DFT results

DFT (PBEsol) run on perovskite BaZrO₃ with 1 substitutional Mg_Zr and 1 V_O in 8 formula units, most stable ordering identified (Cm), optimized at zero stress (remark: not checked against measurements) finished: lowest zone-center optical phonon (39-atom cell, no LO-TO splitting) = 29 cm-1, highest zone-center optical phonon (39-atom cell, no LO-TO splitting) = 804 cm-1